Computed values

PBE+rVV10L+U predicts that Suzuki phase MnNa6Cl8 has a largest spin moment on one atom of 4.616 μB.
DFT-PBEsol gives FeNbO4 (Cmmm) (under +2% of biaxial strain in the (001) plane ({001} on the underlying tetragonal axes)) (remark: not the ground state) a largest spin moment on one atom of 3.725 μB.
DFT (r2SCAN) gives lead nickel tungstate (Fm-3m, #225) a largest spin moment on one atom of 1.700 μB.
DFT (LDA) gives MgNi2O4 (I41/a) a largest spin moment on one atom of 0.719 μB.
DFT (LDA) gives a neutral Ta vacancy in ScSi2TaO8 (I-4m2) (48-atom cell) a largest spin moment on one atom of 0.410 μB.
hybrid DFT (HSE06) predicts that the (001) surface of MnWO4 (P2/c) (5.0 Å film) has a largest spin moment on one atom of 4.496 μB.
PBE+D3(BJ) predicts that a neutral gallium-on-sulfur antisite in ordered GaTe0.25Se0.5S0.25 (P3m1, #156) (32-atom host supercell) has a largest spin moment on one atom of 0.141 μB.
DFT-PBE predicts that Co2MoVSi2 (P-4m2, #115) has a largest spin moment on one atom of 0.074 μB and an energy of mixing from VCoSi and MoCoSi in the F-43m structure of -5.028 meV/atom.
DFT-PBEsol predicts that Pt3NiCo4B4 (Amm2, #38) has a largest spin moment on one atom of 1.383 μB.
r2SCAN+rVV10 gives RuCo (P4/mmm, #123) (remark: doubtful) a largest spin moment on one atom of 1.300 μB.
DFT (r2SCAN) predicts that rhombohedral BFO has a largest spin moment on one atom of 3.747 μB. Experimentally, it has an ordered moment of 3.7 μB (perovskite, for Fe, neutron diffraction).
optB88-vdW+U gives Cu4AgSm (F-43m, #216) (remark: not the ground state) a largest spin moment on one atom of 5.360 μB.